DFT results

GaPtZr [P-62m, no. 189], r2SCAN structure / LAK + Boltzmann transport with a constant relaxation time (remark: the same calculation in r2SCAN missed its lab check on Hall coefficients for a constant mean free path; so anisotropic that a polycrystal's value can lie far from the mean; numerically unsure, as it hardly conducts in one direction) / initial slope dρ_H/dB of the ordinary Hall resistivity for B ∥ a at 295 K (negative if electron-like): 2.92 ×10⁻¹⁰ m³/C / ordinary part of the weak-field Hall coefficient at 295 K for H//c (R<sub>H</sub> < 0 if electron-like): -30.9 ×10⁻¹⁰ m³/C / direction-averaged ordinary low-field Hall coefficient R<sub>H</sub> at 295 K (negative for electrons): -8.36 ×10⁻¹⁰ m³/C
AsBaCu [P6<sub>3</sub>/mmc, no. 194], r2SCAN structure / PBEsol + Boltzmann transport with a constant mean free path (remark: the same calculation in r2SCAN missed its lab check; without dispersion, so weakly bound layers or chains may lie too far apart; it has a gap, or nearly one, in some functional, so may be no metal; the mean Hall coefficient's sign depends on the scattering that is assumed; so anisotropic that a polycrystal's value can lie far from the mean) / initial slope dρ_H/dB of the ordinary Hall resistivity for B ∥ a at 295 K (negative if electron-like): -52.1 ×10⁻¹⁰ m³/C / ordinary part of the weak-field Hall coefficient at 295 K for H//c (R<sub>H</sub> < 0 if electron-like): 32.6 ×10⁻¹⁰ m³/C / direction-averaged ordinary low-field Hall coefficient R<sub>H</sub> at 295 K (negative for electrons): -23.9 ×10⁻¹⁰ m³/C
Cu<sub>4</sub>KS<sub>3</sub> [P4/mmm, no. 123], r2SCAN structure / HSE06 + Boltzmann transport with a constant mean free path (remark: the same calculation in r2SCAN missed its lab check; so anisotropic that a polycrystal's value can lie far from the mean) / initial slope dρ_H/dB of the ordinary Hall resistivity for B ∥ a at 295 K (negative if electron-like): 10.7 ×10⁻¹⁰ m³/C / ordinary part of the weak-field Hall coefficient at 295 K for H//c (R<sub>H</sub> < 0 if electron-like): 7.18 ×10⁻¹⁰ m³/C / direction-averaged ordinary low-field Hall coefficient R<sub>H</sub> at 295 K (negative for electrons): 9.53 ×10⁻¹⁰ m³/C
BRh<sub>6</sub>Sn<sub>4</sub> [P6<sub>3</sub>/mmc, no. 194], r2SCAN structure / HSE06 + Boltzmann transport with a constant relaxation time (remark: the same calculation in r2SCAN missed its lab check on Hall coefficients for a constant mean free path; a component's sign depends on the scattering that is assumed; so anisotropic that a polycrystal's value can lie far from the mean) / initial slope dρ_H/dB of the ordinary Hall resistivity for B ∥ a at 295 K (negative if electron-like): 10.0 ×10⁻¹⁰ m³/C / ordinary part of the weak-field Hall coefficient at 295 K for H//c (R<sub>H</sub> < 0 if electron-like): -7.82 ×10⁻¹⁰ m³/C / direction-averaged ordinary low-field Hall coefficient R<sub>H</sub> at 295 K (negative for electrons): 4.08 ×10⁻¹⁰ m³/C
PdSrTl<sub>2</sub> [Cmcm, no. 63], r2SCAN structure, axes a < c < b / HSE06 + Boltzmann transport with a constant relaxation time (remark: the same calculation in r2SCAN missed its lab check on Hall coefficients for a constant mean free path; a component's sign depends on the scattering that is assumed) / initial slope dρ_H/dB of the ordinary Hall resistivity for B ∥ a at 295 K (negative if electron-like): -1.84 ×10⁻¹⁰ m³/C / ordinary Hall coefficient for B ∥ b and ω<sub>cτ</sub> ≪ 1 at 295 K (R<sub>H</sub> < 0 for electrons): 1.08 ×10⁻¹⁰ m³/C / ordinary part of the weak-field Hall coefficient at 295 K for H//c (R<sub>H</sub> < 0 if electron-like): 0.393 ×10⁻¹⁰ m³/C / direction-averaged ordinary low-field Hall coefficient R<sub>H</sub> at 295 K (negative for electrons): -0.120 ×10⁻¹⁰ m³/C
molybdenum diphosphide (MoP<sub>2</sub>) [Cmc2<sub>1</sub>, no. 36], r2SCAN structure, axes a < c < b / r2SCAN + spin-orbit coupling + Boltzmann transport with a constant relaxation time (remark: the same calculation in r2SCAN missed its lab check on Hall coefficients for a constant mean free path; a component's sign depends on the scattering that is assumed; so anisotropic that a polycrystal's value can lie far from the mean) / initial slope dρ_H/dB of the ordinary Hall resistivity for B ∥ a at 295 K (negative if electron-like): -29.6 ×10⁻¹⁰ m³/C / ordinary Hall coefficient for B ∥ b and ω<sub>cτ</sub> ≪ 1 at 295 K (R<sub>H</sub> < 0 for electrons): -7.97 ×10⁻¹⁰ m³/C / ordinary part of the weak-field Hall coefficient at 295 K for H//c (R<sub>H</sub> < 0 if electron-like): -29.5 ×10⁻¹⁰ m³/C / direction-averaged ordinary low-field Hall coefficient R<sub>H</sub> at 295 K (negative for electrons): -22.4 ×10⁻¹⁰ m³/C
Zr5Sb3As [P63/mcm], r2SCAN structure / HSE06 + Boltzmann transport with a constant mean free path (remark: the same calculation in r2SCAN missed its lab check; a component's sign depends on the scattering that is assumed) / initial slope dρ_H/dB of the ordinary Hall resistivity for B ∥ a at 295 K (negative if electron-like): -4.28 ×10⁻¹⁰ m³/C / ordinary part of the weak-field Hall coefficient at 295 K for H//c (R<sub>H</sub> < 0 if electron-like): 2.25 ×10⁻¹⁰ m³/C / direction-averaged ordinary low-field Hall coefficient R<sub>H</sub> at 295 K (negative for electrons): -2.11 ×10⁻¹⁰ m³/C
HfSiV [P4/nmm, no. 129], r2SCAN structure / PBEsol + Boltzmann transport with a constant mean free path (remark: the same calculation in r2SCAN missed its lab check; so anisotropic that a polycrystal's value can lie far from the mean) / initial slope dρ_H/dB of the ordinary Hall resistivity for B ∥ a at 295 K (negative if electron-like): 2.07 ×10⁻¹⁰ m³/C / ordinary part of the weak-field Hall coefficient at 295 K for H//c (R<sub>H</sub> < 0 if electron-like): 0.618 ×10⁻¹⁰ m³/C / direction-averaged ordinary low-field Hall coefficient R<sub>H</sub> at 295 K (negative for electrons): 1.59 ×10⁻¹⁰ m³/C
TaNiP2 [Pnma], r2SCAN structure, axes b < a < c / r2SCAN + spin-orbit coupling + Boltzmann transport with a constant mean free path (remark: the same calculation in r2SCAN missed its lab check) / initial slope dρ_H/dB of the ordinary Hall resistivity for B ∥ a at 295 K (negative if electron-like): 10.8 ×10⁻¹⁰ m³/C / ordinary Hall coefficient for B ∥ b and ω<sub>cτ</sub> ≪ 1 at 295 K (R<sub>H</sub> < 0 for electrons): 5.05 ×10⁻¹⁰ m³/C / ordinary part of the weak-field Hall coefficient at 295 K for H//c (R<sub>H</sub> < 0 if electron-like): 2.59 ×10⁻¹⁰ m³/C / direction-averaged ordinary low-field Hall coefficient R<sub>H</sub> at 295 K (negative for electrons): 6.15 ×10⁻¹⁰ m³/C
CoGa<sub>5</sub>Y [P4/mmm, no. 123], r2SCAN structure / r2SCAN + spin-orbit coupling + Boltzmann transport with a constant mean free path (remark: the same calculation in r2SCAN missed its lab check; the mean Hall coefficient's sign depends on the scattering that is assumed) / initial slope dρ_H/dB of the ordinary Hall resistivity for B ∥ a at 295 K (negative if electron-like): 2.17 ×10⁻¹⁰ m³/C / ordinary part of the weak-field Hall coefficient at 295 K for H//c (R<sub>H</sub> < 0 if electron-like): -1.98 ×10⁻¹⁰ m³/C / direction-averaged ordinary low-field Hall coefficient R<sub>H</sub> at 295 K (negative for electrons): 0.788 ×10⁻¹⁰ m³/C
β-magnesium silver antimonide [P4/nmm, no. 129], r2SCAN structure / r2SCAN + spin-orbit coupling + Boltzmann transport with a constant relaxation time (remark: the same calculation in r2SCAN missed its lab check on Hall coefficients for a constant mean free path) / initial slope dρ_H/dB of the ordinary Hall resistivity for B ∥ a at 295 K (negative if electron-like): 12.1 ×10⁻¹⁰ m³/C / ordinary part of the weak-field Hall coefficient at 295 K for H//c (R<sub>H</sub> < 0 if electron-like): -7.69 ×10⁻¹⁰ m³/C / direction-averaged ordinary low-field Hall coefficient R<sub>H</sub> at 295 K (negative for electrons): 5.53 ×10⁻¹⁰ m³/C
Rh2Ga9 [Pc], r2SCAN structure, axes b < a < c / r2SCAN + Boltzmann transport with a constant mean free path (remark: this method missed its lab check; the bands' parts of the mean Hall coefficient nearly cancel, so unequal scattering could change even its sign) / direction-averaged ordinary low-field Hall coefficient R<sub>H</sub> at 295 K (negative for electrons): -0.711 ×10⁻¹⁰ m³/C